{"compound": "Ru2CoNiAl4", "space_group": "R-3m", "system": "Ni_Co[0], 32-atom cell", "method": "GGA-PBE", "remark": "doubtful", "electronic density of states near the Fermi level (within about 0.4 eV) [states/eV per atom]": 0.236}
{"compound": "In3P2As(100)", "space_group": "I4/mmm", "system": "3.9 Å film", "method": "GGA-PBEsol", "theoretical band gap [eV]": 0.00}
{"compound": "ordered Hf0.8Zr0.2N", "space_group": "Immm", "method": "GGA-PBE", "atomic volume [Å3/atom]": 11.8}
{"compound": "HfSiO", "space_group": "P4/nmm", "method": "GGA-PBEsol", "theoretical band gap [eV]": 0.00}
{"compound": "rock-salt MgO", "method": "PW91", "ΔHf [eV atom⁻¹]": -2.83, "measured": "formation enthalpy -601.7 kJ/mol, or -3.1181 eV/atom (298.15 K, coarse-grained)"}
{"compound": "NiTiO2Br2", "space_group": "Pmm2", "system": "nanosheet, 1 layer", "method": "LDA+U", "remark": "doubtful", "VBM depth below vacuum [eV]": 6.56}
{"compound": "YScInN3", "space_group": "C2/m", "system": "(100) surface, 9.8 Å film", "method": "r²SCAN", "remark": "doubtful: it includes the strain energy of another functional's geometry", "surface energy [J/m^2]": 2.36}
{"compound": "tetragonal SrHfO3(100)", "system": "8.6 Å film", "method": "MACE-MPA-0 (machine-learned potential)", "surface energy [J/m^2]": 1.22}
{"compound": "SmO", "space_group": "Fm-3m", "system": "La substituting for Sm, 25% La", "method": "DFT-LDA", "net spin magnetisation per cell [μB]": 18.03, "maximum local spin moment [μB]": 6.030}
{"compound": "TiSi", "space_group": "Cmmm", "method": "GGA-PBE", "lattice constant a [Å]": 3.657, "unit cell dimension b [Å]": 4.181, "unit-cell edge length c [Å]": 3.811, "ρ [g/cm3]": 4.329, "mean nearest-neighbor separation [Å]": 2.641, "minimum atomic pair distance r_min [Å]": 2.641, "measured": "TiSi (Pnma): density 4.21 g/cm³ (X-ray)"}
{"compound": "B32 LiZn(111)", "system": "3.5 Å film", "method": "GGA-PBE", "electronic density of states near the Fermi level (within about 0.2 eV) [states/eV per atom]": 0.268}
{"compound": "CoAl(10-10)", "space_group": "R-3m", "system": "5.5 Å film", "method": "GGA-PBE", "electronic density of states near the Fermi level (within about 0.2 eV) [states/eV per atom]": 0.880, "DOS spin polarization near EF [%]": -35.19, "maximum local spin moment [μB]": 1.507}
{"compound": "In2AlP2As", "space_group": "Cm", "system": "(010) surface, 8.2 Å film", "method": "SCAN", "VBM depth below vacuum [eV]": 5.51}
{"compound": "ordered InSe0.5S0.5(100)", "space_group": "Pmn2_1", "system": "8.2 Å film", "method": "GGA-PBEsol", "remark": "doubtful: it includes the strain energy of another functional's geometry", "surface energy [J/m^2]": 0.48}
{"compound": "Pt3PdSi2", "space_group": "C222", "system": "As_Si, 25% As", "method": "DFT-LDA", "electronic density of states near the Fermi level (within about 0.4 eV) [states/eV per atom]": 0.316}
{"compound": "CrSn2", "space_group": "P6_422", "method": "SevenNet-0 (machine-learned potential)", "softest optical mode frequency at q = 0 (negative if unstable) [1/cm]": -55.34}
{"compound": "MgZn2O3(100)", "space_group": "Cmc2_1", "system": "4.9 Å film", "method": "GGA-PBEsol", "electron affinity (EA) [eV]": 4.11}
{"compound": "InAlO3(11-20)", "space_group": "R3c", "system": "5.2 Å film", "method": "vdW-DF", "VBM depth below vacuum [eV]": 6.51}
{"compound": "CuPt-ordered In0.5Al0.5P(11-20)", "space_group": "R3m", "system": "10.0 Å film", "method": "GGA-PBEsol", "surface energy [J/m^2]": 0.79}
{"compound": "In4NP2As", "space_group": "R3m", "method": "PET-OMat-S+D3(BJ) (machine-learned potential)", "elastic stiffness c44 [GPa]": 24.02}
{"compound": "Cd3ZnS2Se2", "space_group": "Cmm2", "method": "MACE-MPA-0+D3(BJ) (machine-learned potential)", "ΔHf [eV atom⁻¹]": -0.66}
{"compound": "InGaSe2", "space_group": "P63mc", "system": "sheet, 1 layer", "method": "HSE06@PBE", "theoretical band gap [eV]": 2.35}
{"compound": "Al2O3", "space_group": "R3m", "system": "Va_O[0] (site 3 of 3), 35-atom cell, Al-rich", "method": "GGA-PBE", "remark": "doubtful: it includes the strain energy of another functional's geometry", "formation enthalpy [eV]": 1.79}
{"compound": "LaYAl6(11-20)", "space_group": "P-6m2", "system": "9.6 Å film", "method": "GGA-PBEsol", "surface energy [J/m^2]": 1.31}